DFT results

With BEEF-vdW, we obtain for the (11-20) CoCu<sub>5</sub>Sn<sub>6</sub> surface (space group R-3) (film thickness 3.5 Å) a theoretical bandgap energy of 0.00 eV.
With r2SCAN, we obtain for the neutral point defect Va<sub>Se</sub> (site 3 of 5) in Mo<sub>4</sub>SSe<sub>5</sub>Te<sub>2</sub> (space group P1) (24-atom supercell, referenced to the pure elements) (remark: doubtful: it includes the strain energy of another functional's geometry) an E<sub>f</sub> of 3.19 eV.
With LDA, we obtain for the (111) Cs<sub>2</sub>TaI<sub>6</sub> surface (space group Fm-3m) (film thickness 13.1 Å) a theoretical bandgap energy of 0.00 eV.
Calculations on Ta substituting for Zr in Sc2ZrAl6 (space group P6/mmm) (1 in 6) with r2SCAN yield an electronic DOS in a window of about ±0.4 eV centered on the Fermi energy of 0.360 states/eV per atom.
Calculations on the point defect Ba<sub>La</sub> in La<sub>2</sub>Pt<sub>3</sub>GaSi<sub>4</sub> (space group C222) (substituted fraction x = 1/6) with r2SCAN yield a substitution energy E<sub>sub</sub> of 1.65 eV.
With LDA, we obtain for the point defect Sb<sub>Sn</sub> in RbSn<sub>2</sub>Cl<sub>5</sub> (space group Fmmm) (substituted fraction x = 1/8) a net μ<sub>spin</sub> per cell of 1 μ_B and a maximum atom-resolved spin moment of 0.340 μ_B.
Calculations on the point defect Li<sub>Nb</sub> in NbRu<sub>2</sub>Al (space group Fm-3m) (substituted fraction x = 1/8) with HSE06 yield a substitution energy E<sub>sub</sub> of 3.70 eV.
With HSE06, we obtain for Ru<sub>5</sub>Ni (space group R32) an electronic DOS in a window of about ±0.2 eV centered on the Fermi energy of 0.726 states/eV per atom.
Calculations on PtPd<sub>9</sub>Sn<sub>2</sub> (space group P4/mmm) with HSE06 yield an electronic DOS in a window of about ±0.4 eV centered on the Fermi energy of 0.495 states/eV per atom.
Calculations on Ni<sub>3</sub>AlZn<sub>2</sub>Ga (space group C2/m) with LDA (VWN) yield an electronic DOS in a window of about ±0.4 eV centered on the Fermi energy of 0.479 states/eV per atom.
With r2SCAN+SOC, we obtain for the neutral point defect Se<sub>Ga</sub> in ZrGaSe (space group P4/nmm) (24-atom supercell, referenced to the pure elements) (remark: doubtful: it includes the strain energy of another functional's geometry) an E<sub>f</sub> of -1.45 eV.
Calculations on the point defect Al<sub>Ga</sub> (site 3 of 3) in ordered In<sub>0.125</sub>Ga<sub>0.875</sub>Sb (space group Fmm2) (x_Al = 14.3%) with PBEsol yield a theoretical energy gap between occupied and unoccupied states of 0.079 eV.
With WC, we obtain for the neutral point defect Nb<sub>W</sub> (next to 1 Mo, 4 Nb, 3 Ta and 6 W) in TaNb<sub>3</sub>W<sub>3</sub>Mo (space group R3m) (cell size N<sub>atoms</sub> = 32) an electronic DOS in a window of about ±0.4 eV centered on the Fermi energy of 0.766 states/eV per atom.
With PBEsol, we obtain for NiAg<sub>2</sub>Ir<sub>4</sub> (space group Cm) an E<sub>f</sub> of 0.39 eV/atom.
With r2SCAN+D3(BJ), we obtain for HfTeSCl2 (space group Cm) a reciprocal of the direction-averaged inverse hole effective mass of 0.643 m_e, a median energy of optical transitions of 4.631 eV and a HfS<sub>2</sub>Cl<sub>2</sub>–HfTe<sub>2</sub>Cl<sub>2</sub> mixing energy (C2/m endmembers as reference) of 4.237 meV/atom.
With optB88-vdW, we obtain for the (001) surface of Ta3Mo4 (space group I4/mmm) (11.2 Å film) an electronic DOS in a window of about ±0.2 eV centered on the Fermi energy of 1.556 states/eV per atom.
With PBEsol, we obtain for the neutral point defect Va<sub>Sc</sub> (site 3 of 4) in YSc<sub>4</sub>In<sub>3</sub>N<sub>8</sub> (space group Pm) (32-atom supercell, referenced to the pure elements) (remark: doubtful) an E<sub>f</sub> of 9.27 eV.
Calculations on a sheet of HfTiSe4 with HSE06 yield an electron affinity of 5.13 eV.
With BEEF-vdW, we obtain for the point defect Hf<sub>Sb</sub> in CdSb<sub>2</sub>Se<sub>4</sub> (space group C2/m) (substituted fraction x = 1/12) a theoretical largest E<sub>g</sub> near the Fermi energy of 0.709 eV and a theoretical energy gap between occupied and unoccupied states of 0.000 eV.
Calculations on Zn3SeTe2 (space group P63mc) with PBEsol yield a lowest zone-centre optic mode frequency (negative when imaginary) of 22.34 cm^-1.
Calculations on RhZn8 (space group I4/mmm) with PET-MAD-S 1.6 (machine-learned potential) (remark: doubtful: it relaxed to a cell whose proportions differ from the given one's by over 8%) yield a Hill shear modulus of 23.16 GPa, an E<sub>Hill</sub> of 64.43 GPa, a single-crystal elastic constant C11 of 107.4 GPa, a single-crystal elastic constant C12 of 96.09 GPa, a single-crystal elastic constant C13 of 92.55 GPa and a single-crystal elastic constant C33 of 110.2 GPa.
With r2SCAN, we obtain for a neutral Zn interstitial in ScNiZn3 (space group Pm-3m) (30-atom cell) a maximum displacement of a host atom from its unrelaxed position of 0.225 Å.
Calculations on the point defect S<sub>C</sub> in cubic Ti<sub>2</sub>C (x_S = 6.25%) with r2SCAN yield an electronic DOS in a window of about ±0.4 eV centered on the Fermi energy of 0.559 states/eV per atom.
With HSE06+D3, we obtain for In<sub>2</sub>GaTeSe<sub>2</sub> (space group Cm) a theoretical bandgap energy of 1.24 eV.